Simulation summary

Crystal, Symmetry, System, Method, Result, expt.
Ti2SiGe, "Pmmm, orthorhombic", biaxially strained by +1.5% in the (001) plane, DFT (PBEsol), mean atomic volume 15.0 Å³/atom, -
ZrSnSe4, -, "sheet, -1.6% biaxial strain in its plane", PET-MAD-S 1.6 (machine-learned potential), "ΔE vs. the undeformed cell 5.288 meV atom⁻¹; average in-plane stress σ_2D (+ tensile, − compressive) -1.275 N/m", -
cubic strontium titanium trioxide, "Pm-3m, cubic", -, DFT (PBEsol), calculated smallest direct gap 2.141 eV, smallest direct gap = 3.75 eV (cubic perovskite)
Al4PAs3, "Pmm2, orthorhombic", biaxially strained by +1% in the (001) plane, HSE06@PBE, calculated E_g 1.99 eV, -